Simulation summary

low-density amorphous structure of InGaZnO₄ at 5.53 grams per cubic centimetre, O atom (bonded to 1 Ga and 2 Zn; to 2 Ga and 1 Zn without the defect; 1.65 Å from the defect) at an O vacancy (charge +2; the missing O was bonded to 1 In, 1 Ga and 1 Zn; nearest metals Ga at 1.8 Å, Zn at 1.8 Å, In at 2.2 Å, Zn at 2.8 Å and Zn at 3.3 Å) by DFT (r2SCAN) (remark: such values missed their lab check; a learned potential made the glass) => ¹⁷O C_Q 5.77 MHz, asymmetry parameter of the nuclear quadrupole interaction 0.08